First-principles data

tetragonal Zr2Fe (I4/mcm) was studied in r2SCAN, where its largest atomic moment equals 2.26 μB, its magnetisation equals 0.32 T and its size of the spin polarisation at Fermi level equals 28 %.

Within r2SCAN, orthorhombic KPd4F4 (Cmmm) is found to have a formation energy of -1.13 eV per atom.